DFT results

Q: What does DFT-r2SCAN give for an O vacancy with added NH near the interface of amorphous SiO2 on amorphous InGaZnO4 (6.4 Å into the amorphous InGaZnO4 from interface 1) (remark: one site in one model; the passivant doesn't stay bonded at the defect; this method missed its lab check)?
A: The oxygen-hydrogen bond length, charge state +6 is 0.996 Å, the oxygen–hydrogen harmonic stretching wavenumber, charge state +6 is 3065 1/cm, the anharmonic O-H stretch wavenumber, charge state +6 is 2653 1/cm, the harmonic O-D bond-stretching wavenumber, charge state q = +6 is 2232 1/cm and the O-D stretch frequency including anharmonicity, defect charge +6 is 2020 1/cm.